DFT results

Calculations on a substitutional aluminum impurity at the dysprosium site in Dy2O3 in Ia-3 (on the 8a site, fractional coordinates 0, 0, 0) with r2SCAN with HSE06 band edges (remark: further charges may be stable; 4f levels left out) yield a (0/+1) level relative to the valence band maximum of 1.06 eV and a donor ionization energy (0/+1) of 4.43 eV.